crystal	space group	case	functional	remark	result	experiment
ordered In0.5Al1.5O3	Cm	-	DFT (PBE)	-	E_f -2.6 eV per atom	-
BSb	-	ultrathin sheet	hybrid DFT (HSE06)	-	CBM depth below vacuum 4.1 eV	-
ordered GaP0.5As0.5	R3m	substitutional Si impurity at the P site (site 1 of 2), 12.5% Si doping	DFT (PBEsol)	-	calculated width of the largest electronic gap close to EF 0.800 eV; calculated HOMO-LUMO gap 0.000 eV	undoped GaP0.5As0.5 (alloy, F-43m): band gap = 2.05 eV
CoTi	Pm-3m	(110) surface, 6.2 Å thick film	DFT (PBEsol)	doubtful	workfunction 4.3 eV	-